Calculated properties

The (001) surface of KLiMgSbP (P4/nmm) was studied in r2SCAN+rVV10, where its surface formation energy equals 0.54 J m-2. Within r2SCAN, B2 FeCo (Pm-3m) is found to have a density of 8.34 g/cm3, a decomposition energy ΔE$_{d}$ (compound minus competing phases) of -21 meV atom⁻¹, a crystal binding energy relative to isolated atoms of 4.91 eV per atom and a Fermi-level density of states of 0.32 per eV per atom. Measurements on it find a density of 8.23 g/cm³ (wairauite, calculated from X-ray cell). the yttrium platinum selenide YPtSe (P4/nmm) was studied in r2SCAN+rVV10, where its net magnetic moment μ equals 0.00 Bohr magnetons per atom. sulvanite-type VCu$_{3}$Te$_{4}$ (temperature: 900, bands: hse06, carriers: electrons, doping: 19) was studied in AMSET without the carriers' screening of phonons (r2SCAN's bands fitted to HSE06's, with spin-orbit coupling), where its S (AMSET, n$_{e}$ = 10¹⁹ cm⁻³, T = 900 K) equals -582 μV K⁻¹, its maximum n-type power factor at 900 K (AMSET) equals 46.0 μW/(cm K²), its AMSET-calculated best-axis power factor (PF) at 900 K, maximized over electron concentration equals 46.0 μW/(cm K²), its n-type power factor anisotropy at 900 K (AMSET, best-axis peak over worst-axis value at the same doping) equals 1.0 and its peak dimensionless figure of merit for electron carriers at 900 K with an assumed phonon thermal conductivity κ$_{ph}$ equals 2.16. Within r2SCAN, the nickel platinum hydride NiPt$_{3}$H$_{2}$ (R$\bar{3}$m) (remark: the magnetic order is undecided) is found to have a max. atomic moment of 0.17 Bohr magnetons, a saturation magnetization of 0.07 T, an absolute DOS spin polarization at E$_{F}$ of 8 % and a ferromagnetic stabilization energy relative to the lowest competing magnetic order of 1 meV per magnetic atom. Within r2SCAN, the scandium zirconium nitride Sc$_{20}$Zr$_{7}$N$_{26}$ (R3m) (wavelength: 555, thickness: 200) is found to have a reflectance contrast between polarisations at 555 nm of 0 points. A (110)-oriented surface of Fe$_{2}$NiBe$_{2}$Ga intermetallic (P4/mmm) was studied in r2SCAN, where its work function Φ equals 4.84 eV. Within r2SCAN+rVV10, a (10$\bar{1}$7)-oriented surface of strontium thorium arsenide SrThAs$_{2}$ (R$\bar{3}$m) is found to have a surface formation energy of 0.99 J m-2. the indium gallium antimonide InGa$_{3}$Sb$_{4}$ (I$\bar{4}$2m) was studied in r2SCAN with the gap of HSE06, with independent particles, where its film extinction coefficient at 365 nm equals 1.84 and its n (film, λ = 365 nm) equals 3.95. the lithium beryllium gallium oxide LiBe$_{2}$GaO$_{4}$ (I$\bar{4}$2m) was studied in r2SCAN, where its high-frequency dielectric constant equals 3.14, its min ω$_{opt}$(Γ) equals 296 cm^-1, its highest Γ-point phonon frequency including LO–TO splitting equals 959 cm^-1 and its average polar-mode frequency ⟨ω⟩ equals 491 cm^-1. Sn$_{2}$O$_{9}$P$_{2}$ (Pnma) was studied in Boltzmann equation in r2SCAN, where its r2SCAN BTE coherent share of κ$_{lat}$ at 300 K equals 22.56 % and its mean phonon Γ/ω at 300 K (r2SCAN BTE) equals 3.28 %. the zinc hafnium titanium nitride Zn$_{2}$HfTiN$_{4}$ (Pc) was studied in HSE06, where its lattice thermal conductivity along the most conductive direction at 300 K from the Boltzmann transport equation with HSE06 equals 5.84 W/m·K.